Computed values

Compound  Symmetry  Functional  Result
SrPuGe  P4/nmm  r2SCAN meta-GGA  sizes of spin moments (with spin-orbit coupling, Pu) 5.14 μB; sizes of spin moments (with spin-orbit coupling, Ge) 0.18 μB; net spin moment (with spin-orbit coupling) 5.87 μB per formula unit
Cs3HgF6  P2_1/c  r2SCAN meta-GGA  sizes of spin moments (with spin-orbit coupling, Hg) 0.33 μB
Zr4AsN3  P6_3/mmc  r2SCAN meta-GGA  mean Bader charge (Zr) 1.84 e; mean Bader charge (As) -1.45 e; mean Bader charge (N) -1.97 e
NiRhGe2  Pmn2_1  r2SCAN meta-GGA  electrons per atom (filled shells, Ge 4p) 2.7; band centre from the Fermi level (filled shells, Ge 4p) -3.90 eV